{"formula": "LiAl2TaO6", "sg": "No. 148", "xc": "M06-HF", "calculated Eg (direct) [eV]": 13.22}